First-principles data

We ran HISS+SOC on the (100) surface of Na₂TlPO₄ (I4̄2m) (film 14.1 angstroms in thickness) and found that its calculated smallest direct gap is 3.675 eV.